First-principles data

Q: What does r2SCAN give for La$_4$Ni$_2$Ag$_3$ (P2/m, monoclinic)?
A: The lightness in the CIE L*a*b* color space is 78, the a* is -2, the CIELAB b* (+ yellow, − blue) is 8 and the C* (CIELAB color) is 8.